Computed values

Crystal & System & Method & Remark & Result \\
\hline
CH₃CO adsorbed on Al/Cu-terminated η2-CuAl (001) (b < c < a axis convention) & - & RPBE//rev-vdW-DF2 & the same calculation in rev-vdW-DF2 missed its lab check & reaction energy to form it from the gases CH₄, H₂O and H₂ 2.03 eV \\
silicon substituting for gallium near the interface of amorphous SiO₂ on amorphous InGaZnO₄ & 6.2 Å into the amorphous InGaZnO4 from interface 2, at a site bonded to 5 O, Fermi level at the VBM of amorphous InGaZnO4, against Si and α-Ga & HSE06 & one site in one model; not converged with the cell's size; a hybrid's energy for a metal is a doubtful reference; not checked against measurements & formation energy for a defect charge of +1 -4.95 eV \\
O_i near the m-HfO₂(001)/a-SiO₂ interface & 0.1 Å into the monoclinic HfO2 from interface 1, bonded to 1 O at charge +2, bonded to 2 Si at charge -2, Fermi level at the VBM of monoclinic HfO2, against O2 molecules & r2SCAN & one site in one model; includes a wider rearrangement of the stack; its depth differs with its charge; not checked against measurements & formation energy for a defect charge of -1 2.12 eV \\
Ru(acac)(CO)2 adsorbed on Al/Ru-terminated RuAl(110) & acac: acetylacetonate & optB88-vdW//rev-vdW-DF2 & the same calculation in rev-vdW-DF2 missed its lab check & formation energy taking Ru(s), CH₄(g), H₂O(g) and H₂(g) as the reference states 5.98 eV \\
interstitial O in amorphous In-Ga-Zn oxide (In:Ga:Zn = 1:4:1) & at a site where it rests at charge 0 as a peroxide ion, with O bonded to Ga at 2.06 Å, In at 2.26 Å, Zn at 2.29 Å, and O bonded to Ga at 1.97 Å, In at 2.17 Å, Fermi level at the conduction band minimum, against ½O2 & HSE06 & a learned potential made the glass; not checked against measurements, and a related check on crystals missed; one site in one model & energy of formation for charge state -2 -1.25 eV \\
atomic Al adsorbed on Al/Rh-terminated RhAl(110) precovered with 4.9 AlCl per nm² & supercell area of 1.01 nm² & optB88-vdW//rev-vdW-DF2 & the same calculation in rev-vdW-DF2 missed its lab check on clean surfaces & formation energy with respect to Al(s) -0.22 eV; E_ads − E_ads(clean surface), positive if weaker 0.43 eV \\
an interstitial O2 molecule in amorphous In-Ga-Zn oxide (In:Ga:Zn = 2:1:3) & at a site beside a void where it rests at charge 0 as a triplet O2 molecule, with O bonded to Zn at 2.36 Å, Zn at 2.43 Å, and O bonded to Zn at 2.20 Å, Fermi level at the conduction band minimum, against O2 gas & r2SCAN & a learned potential made the glass; not checked against measurements, and a related check on crystals missed; without dispersion; one site in one model & energy of formation for charge state -1 1.18 eV \\
N interstitial near the amorphous Al₂O₃/amorphous InGa₃Zn₂O₈ interface & 0.7 Å into the amorphous InGa3Zn2O8 from interface 2, bonded to 1 In + 2 O at charge +3, bonded to 1 Ga + 1 O + 2 Zn at charge -1, Fermi level at the VBM of amorphous InGa3Zn2O8, against N2 molecules & HSE06 & one site in one model; not checked against measurements & formation energy for a defect charge of 0 3.10 eV; formation energy for a defect charge of -1 6.28 eV \\
self-trapped holes (a peroxide at charge +2) in amorphous Ga-Zn oxide (Ga:Zn = 5:1) & averaged over sites at the valence band maximum, Fermi level at the CBM, relative to the defect-free film & HISS & a learned potential made the glass; not checked against measurements, and a related check on crystals missed & energy of formation for charge state +2 6.06 eV \\
CHCHCHCHCHCH adsorbed on the Rh(100) surface & - & r2SCAN+rVV10//rev-vdW-DF2 & the same calculation in rev-vdW-DF2 missed its lab check & formation energy relative to CH₄(g) and H₂(g) 4.64 eV \\
near-interface V_Si in the HfO₂/SiO₂/Si(110) gate stack & 0.8 Å into the Si from interface 1, the upper (110) face of Si against SiO2, at a site bonded to 1 O + 3 Si, Fermi level at the VBM of Si, against Si & r2SCAN & one site in one model; not checked against measurements & formation energy for a defect charge of +2 2.72 eV \\
H adatom on the Ni-terminated (100) facet of δ-Ni₂Si, with lattice parameters b < a < c and 2.9 PF₃ per nm² preadsorbed & supercell area of 1.05 nm² & rev-vdW-DF2 & this method missed its lab check on clean surfaces & energy of formation from H₂(g) -0.32 eV; E_ads − E_ads(clean surface), positive if weaker -0.05 eV \\
oxygen interstitial (O_i) in a-In-Ga-Zn-O with In:Ga:Zn = 4:2:3 & at a site where it rests at charge 0 as a peroxide ion, with O bonded to In at 2.12 Å, In at 2.20 Å, In at 2.55 Å, and O bonded to Zn at 1.94 Å, In at 2.18 Å, Ga at 2.23 Å, Fermi level at the conduction band minimum, against ½O2 & HSE06 & a learned potential made the glass; not checked against measurements, and a related check on crystals missed; a single hole may be bound too weakly; one site in one model; includes a lasting rearrangement of the glass & energy of formation for charge state -1 0.38 eV \\
cyclo[CH(Si)CHCHCHCH] adsorbate on the Si-terminated (110) surface of Mo₅Si₃ & - & r2SCAN+rVV10//rev-vdW-DF2 & the same calculation in rev-vdW-DF2 missed its lab check; some starts fell apart, so it may be short-lived & reaction energy to form it from the gases SiH₄, CH₄ and H₂ 5.44 eV \\
SiH2I adsorbed on Ru/Si-terminated CsCl-type RuSi(110) precovered with 3.1 PF3 per nm² & supercell area of 0.97 nm² & RPBE//rev-vdW-DF2 & the same calculation in rev-vdW-DF2 missed its lab check on clean surfaces & reaction energy to form it from the gases SiH₄, HI and H₂ -0.84 eV; E_ads − E_ads(clean surface), positive if weaker 0.58 eV \\
CH₃CC adsorbate on NiAl(100), Al-terminated & - & r2SCAN+rVV10//rev-vdW-DF2 & the same calculation in rev-vdW-DF2 missed its lab check & formation energy relative to CH₄(g) and H₂(g) 3.28 eV \\
H_i in the interfacial region of HfO₂ on Ge(001) & 3.8 Å into the amorphous HfO2 from interface 1, the upper (001) face of Ge against HfO2, bonded to 1 O at charge +1, bonded to 3 Hf at charge -1, Fermi level at the VBM of Ge, against H2 molecules & r2SCAN & one site in one model; includes a wider rearrangement of the stack; its rebonding leaves an atom further out short of a bond; not checked against measurements & formation energy for a defect charge of 0 1.04 eV; formation energy for a defect charge of -1 1.00 eV \\
H_i in the interfacial region of Al₂O₃ on Si(001) & 0.1 Å into the Si from interface 1, the upper (001) face of Si against Al2O3, bonded to 1 O at charge +1, bonded to 1 Si at charge -1, Fermi level at the VBM of Si, against H2 molecules & HISS & one site in one model; not checked against measurements & formation energy for a defect charge of +1 0.10 eV; formation energy for a defect charge of 0 0.75 eV; formation energy for a defect charge of -1 1.70 eV \\
CCHCHC(O)CCHCHC adsorbed on the Pt(111) surface & - & rev-vdW-DF2 & this method missed its lab check & reaction energy to form it from the gases CH₄, H₂O and H₂ 9.59 eV \\
O vacancy in the vicinity of the a-HfO₂/a-La₂O₃ interface & at a depth of 1.2 Å in amorphous La₂O₃ from interface 1, with 1 Hf and 3 La nearest neighbors, E_F = E_VBM of a-La₂O₃, relative to molecular O₂ & HISS & one site in one model; includes a wider rearrangement of the stack; not converged with the cell's size; a lower structure may be missing; not checked against measurements & formation energy for a defect charge of +2 -1.16 eV \\
atomic O adsorbed on IrSi(011) (indexed with b < a < c, Si termination) pre-dosed to 2.5 OH per nm² & supercell area of 1.57 nm² & RPBE//rev-vdW-DF2 & the same calculation in rev-vdW-DF2 missed its lab check on clean surfaces & formation energy relative to H₂O(g) and H₂(g) 0.38 eV; E_ads − E_ads(clean surface), positive if weaker -0.08 eV \\
interstitial oxygen in amorphous indium gallium oxide (In:Ga = 1:5) & at a site where it rests at charge 0 as a peroxide ion, with O bonded to Ga at 1.87 Å, Ga at 2.12 Å, and O bonded to Ga at 1.89 Å, Fermi level at the conduction band minimum, against ½O2 & HSE06 & a learned potential made the glass; not checked against measurements, and a related check on crystals missed; a single hole may be bound too weakly; one site in one model; includes a lasting rearrangement of the glass & energy of formation for charge state -1 -0.08 eV \\
Al(CH3)2Cp adsorbed on Al-terminated D023-ZrAl3(110) & - & rev-vdW-DF2 & this method missed its lab check; some starts fell apart, so it may be short-lived & formation energy (against Al(CH3)2Cp(g)) -1.44 eV; formation energy referenced to solid Al and gas-phase CH₄ and H₂ 5.60 eV \\
SiH2F adsorbed on Si-terminated HfSi(210) (axes b < c < a) & - & r2SCAN+rVV10//rev-vdW-DF2 & the same calculation in rev-vdW-DF2 missed its lab check & reaction energy to form it from the gases HF, SiH₄ and H₂ -2.26 eV \\
interstitial hydrogen in amorphous indium yttrium oxide (In:Y = 5:1) & site mean, E_F set to the CBM, μ = ½E(H₂) & HSE06 (relaxed in HSE06) & a learned potential made the glass; not checked against measurements & energy of formation for charge state +1 -0.70 eV; formation energy in charge state -1 (hydride configurations only for charge -1) 1.07 eV \\
incoming H atom adsorbed on Ir(211) with 3.7 B per nm² already on the surface & supercell area of 1.09 nm² & optB88-vdW//rev-vdW-DF2 & the same calculation in rev-vdW-DF2 missed its lab check on clean surfaces & energy of formation from H₂(g) -0.65 eV; E_ads − E_ads(clean surface), positive if weaker 0.07 eV \\
COOH adsorbed on Ru(0001) precovered with 3.1 Me-amd per nm² & 1.59 nm² cell, Me-amd: N,N'-dimethylacetamidinate & optB88-vdW//rev-vdW-DF2 & the same calculation in rev-vdW-DF2 missed its lab check on clean surfaces & reaction energy to form it from the gases H₂O, CH₄ and H₂ 1.12 eV \\
W on Si's site near the interface of SiO2 on Si(001) (model 3) & 1.4 Å into the amorphous SiO2 from interface 2, at a site bonded to 4 O, Fermi level at the VBM of Si, against bcc W and Si & HSE06 & one site in one model; a lower electronic state wasn't relaxed; not converged with the cell's size; a hybrid's energy for a metal is a doubtful reference; not checked against measurements & formation energy for a defect charge of +2 5.52 eV \\
Cl occupying the oxygen site in amorphous 1:1:2 In-Ga-Zn oxide & O site, host bond lengths O–In 2.04 Å, O–Zn 2.07 Å, O–Zn 2.10 Å, O–In 2.17 Å, Fermi energy at the conduction-band edge, μ referenced to ½Cl₂ and ½O₂ & HSE06 & a learned potential made the glass; not checked against measurements; one site in one model; includes a lasting rearrangement of the glass & energy of formation for charge state +1 0.47 eV \\
interstitial H near the interface of SiO2 on the polar faces of Al0.25Ga0.75N & 2.4 Å into the amorphous SiO2 from interface 2, the N face, (000-1), of Al0.25Ga0.75N against SiO2, bonded to 1 O at charge +1, bonded to 1 Ga at charge -1, Fermi level at the VBM of Al0.25Ga0.75N, against H2 molecules & r2SCAN & one site in one model; not checked against measurements & formation energy for a defect charge of +1 -2.18 eV \\
atomic P adsorbed on Mo/Si-terminated tetragonal MoSi2(110) & - & optB88-vdW//rev-vdW-DF2 & the same calculation in rev-vdW-DF2 missed its lab check & formation energy relative to PH₃(g) and H₂(g) -1.68 eV \\
interstitial C near the SiO₂ interfaces with the +c and −c polar faces of 4H-SiC (interface model 3) & 4.8 Å into the amorphous SiO2 from interface 1, the Si face, (0001), of 4H-SiC against SiO2, bonded to 1 O + 1 Si at charge +2, bonded to 1 O + 2 Si at charge -2, Fermi level at the VBM of 4H-SiC, against graphite & r2SCAN & one site in one model; includes a wider rearrangement of the stack; the defect moves or rebonds away from this site; its depth differs with its charge; not checked against measurements & formation energy for a defect charge of +2 4.09 eV \\